| formula | symmetry | system | functional | remark | result |
|---|---|---|---|---|---|
| trigonal Ti4TaCrB4 | P3m1 | - | PET-OMat-S (machine-learned potential) | without LO-TO splitting | top zone-centre optical mode 636 1/cm |
| YTi2N3 | I4/mmm | +2% biaxial strain in the (001) plane | TM | doubtful: the average over energy may be far from the value at the Fermi level itself, and can even change the other way | electronic density of states near the Fermi level (within about 0.2 eV) 0.409 states/eV per atom |
| orthorhombic ordered LaP0.25Sb0.25As0.5 | Cmmm | - | CHGNet 0.3.0 (machine-learned potential) | - | V/N 30 A^3/atom |
| orthorhombic Fe2NiPtGe8 | Immm | at the lattice parameters of Fe2CoNiGe8 | r²SCAN | - | electronic density of states near the Fermi level (within about 0.4 eV) 0.234 states/eV per atom; spin polarization near the Fermi level 25.97 %; largest local magnetic moment (spin contribution) 1.140 μ_B |
| rhombohedral Ga4N3P | R3m | at 6 GPa | GFN1-xTB (tight binding) | - | V/N 15 A^3/atom |
| tetragonal Fe3Al | I4/mmm | under biaxial strain of -3% in the (001) plane, other dimensions fixed | SevenNet-l3i5 (machine-learned potential) | - | strain energy Es 27.69 meV/atom; average of the two in-plane principal stresses (tension taken as positive) -12.95 GPa |
| trigonal ordered Pb2SnSe0.5Te2.5 | P3m1 | - | r2SCANh | - | calculated Eg 0.9 eV |
| C3H9ClPb | P21/m | - | r2SCANh | - | calculated lowest direct bandgap 5.008 eV |
| hexagonal HfMoN2 | P-6m2 | at 8 GPa | LAK | - | electronic density of states near the Fermi level (within about 0.2 eV) 0.341 states/eV per atom |
| trigonal Sc2CdGeO5 | P3m1 | - | r2SCAN+rVV10 | - | V/N 13 A^3/atom |
| triclinic CuAs2O6 | P-1 | at the lattice parameters of CuV2O6 | r²SCAN | - | largest local magnetic moment (spin contribution) 0.688 μ_B |
| cubic MoMnCoZn | F-43m | - | MACE-MPA-0 (machine-learned potential) | without LO-TO splitting | top zone-centre optical mode 223 1/cm |
| Mo | - | -2.25% (111) biaxial strain | LDA | - | electronic density of states near the Fermi level (within about 0.2 eV) 0.625 states/eV per atom; average electron speed at the Fermi level 8.020 10⁵ m/s |
| rhombohedral NaNCO | R3m | - | GW (G0W0 from r2SCAN) | - | calculated lowest direct bandgap 8.142 eV |
| C3H6N6O5 | P21/c | at 1.5 GPa | r2SCAN+D3(BJ) | - | relative volume variation -6.142 % |
| tetragonal MnIr2Al3 | P4/mmm | - | r²SCAN | doubtful | enthalpy of formation -0.8 eV atom⁻¹ |
| orthorhombic Sc3RhGaAl2SnGe | Ima2 | - | HSE06 | - | enthalpy of formation -0.9 eV atom⁻¹ |
| 36H-SiC | - | uniaxial [0001] strain of +4.5% | PET-OMAD-S (machine-learned potential) | - | strain energy Es 31.25 meV/atom; uniaxial stress (tension positive) 20.91 GPa |
| orthorhombic YAg | Cmcm | - | GGA-PBEsol | without LO-TO splitting | top zone-centre optical mode 151 1/cm |
| tetragonal AuCu2Ag | P4/mmm | - | LDA | - | bulk modulus K 174 GPa |
| rhombohedral KSmSe2 | R-3m | - | GGA-PBEsol | - | electronic density of states near the Fermi level (within about 0.2 eV) 2.278 states/eV per atom; average electron speed at the Fermi level 0.528 10⁵ m/s; spin polarization near the Fermi level 99.98 %; largest local magnetic moment (spin contribution) 5.205 μ_B |
| tetragonal V5Cr3 | P4/mmm | uniaxial [110] strain of -1% | LDA | - | electronic density of states near the Fermi level (within about 0.2 eV) 1.147 states/eV per atom |
| orthorhombic ZnNi5 | Cmmm | - | MS-B86bl | - | electronic density of states near the Fermi level (within about 0.2 eV) 0.899 states/eV per atom; spin polarization near the Fermi level -55.28 %; largest local magnetic moment (spin contribution) 0.550 μ_B |
| monoclinic ordered AuNbSe0.5S2.5 | Cm | - | GGA-PBEsol | - | enthalpy of formation -0.7 eV atom⁻¹ |